crystal; case; method; shortest distance from the molecule's Hf to an inhibitor's H [Å]; height of the precursor's Hf above the undisturbed layer's top heavy atom [Å]; net Bader charge of the adsorbed molecule [e]
bare Ru(0001); "HfCl4 adsorbed on a full inhibitor layer of butanethiol (bound by BuSH → C4H9S* + ½ H2; 5.7 per nm²), 1.57 nm² cell"; r2SCAN+rVV10; 2.71; 2.8; -0.03